## rearranged form of amorphous HfO2 with F, then modified (added HF: 6.7 per nm²), recoil ejection of HfF5 from the surface, kick along the outward normal to the group HfF5 as a whole with ligands that it shared with its neighbours, which has 2 Hf-F and 3 F-Hf bonds to the surface and whose Hf lies 1.62 Å below the highest atom, 1.19 nm² cell at 0 K, one trajectory after a recoil of 12.83 eV
r2SCAN molecular dynamics results
remark: may be off, as the trajectory didn't conserve energy well; a learned potential made the glass
force pulling the HfF5 back (at 148.3 fs): 0.53 eV/Å
force pulling the HfF5 back (at 172.3 fs): 0.42 eV/Å
force pulling the HfF5 back (at 197.8 fs): 0.26 eV/Å
force pulling the HfF5 back (at 223.3 fs): 0.43 eV/Å
force pulling the HfF5 back (at 248.8 fs): 0.36 eV/Å
force pulling the HfF5 back (at 274.3 fs): 0.35 eV/Å